compound	space group	system	method	remark	result
TaHf₂S₄Se₂	P3m1, no. 156	neutral Se on the Ta site, pure-element reservoirs, 36-atom supercell	optB88-vdW	doubtful: it includes the strain energy of another functional's geometry	formation energy 3.52 eV
Rh2CuAl3	P4/mmm	(101) surface, 11.2 Å film	PBEsol	-	surface energy γ 2.45 J/m²
BaTlSb	P63mc	(10-10) surface, 8.4 Å film	r2SCAN	-	E_vac − E_VBM 3.19 eV
CuMgBaAs₂ (1 0 0) surface	I-4m2, no. 119	film thickness 4.2 Å	WC	-	electronic density of states near the Fermi level (within about 0.2 eV) 0.785 states/eV per atom